At the PBE level, YScAl4N6 [Cm] shows a static dielectric constant of 12.2.